At the r²SCAN level, ZnIn2SnP4 (I-42m, No. 121) shows a calculated direct band gap of 1.08 eV and a calculated band gap with SOC of 1.05 eV.

At the r²SCAN level, Ca4CeN4 (C2/m, No. 12) shows an energy offset between the first and second valence bands of 0.09 eV.